Computed values

| Compound | Space group | Case | Functional | Remark | Formation enthalpy [eV] |
|---|---|---|---|---|---|
| HgSnNP | #156 | neutral tin on the mercury site (SnHg), 36-atom host supercell, chemical potentials taken from the elemental phases | PET-OMat-S (machine-learned potential) | - | -1.5 |
| tungsten molybdenum telluride (WMo3Te8) | #25 | neutral vacant molybdenum site (VMo) (site 2 of 3), 24-atom host supercell, chemical potentials taken from the elemental phases | PET-OMat-S (machine-learned potential) | doubtful: it includes the strain energy of another functional's geometry | 2.8 |
| GaAlP2 | P3m1 | neutral P-on-Ga antisite, 36-atom cell, from the pure elements | PBEsol | - | 2.5 |
| In4YGaAl6N12 | #1 | neutral vacant nitrogen site (VN) (site 8 of 12), 24-atom host supercell, chemical potentials taken from the elemental phases | PET-OMat-S (machine-learned potential) | - | 3.9 |
| GeSb2Se2Te2 | #160 | neutral vacant tellurium site (VTe) (3-fold site), 28-atom host supercell, chemical potentials taken from the elemental phases | rev-vdW-DF2 | - | 2.0 |
| yttrium gallium indium nitride (Y2GaInN4) | #166 | neutral indium on the gallium site (InGa), 32-atom host supercell, chemical potentials taken from the elemental phases | PBEsol | - | 0.4 |
| Pb2SeTe | R-3m | neutral O interstitial, 28-atom cell, from the pure elements | MACE-MPA-0 (machine-learned potential) | - | -0.7 |
| TeSe | #5 | neutral vacant tellurium site (VTe) (site 2 of 2), in the selenium-rich limit, using a cell of 36 atoms | PBE | doubtful | 0.6 |